DFT results

Q: What does r2SCAN+rVV10 give for BaSrIr (P21/m)?
A: The barium electric field gradient (V_zz) is -11.0 ×10²¹ V/m², the asymmetry parameter η of the Ba EFG tensor is 0.15, the abs(C_Q) for Ba is 62.6 MHz, the Ba NQR frequency ν_NQR (highest line) is 31.4 MHz, the strontium electric field gradient (V_zz) is -7.41 ×10²¹ V/m² and the asymmetry parameter η of the Sr EFG tensor is 0.36.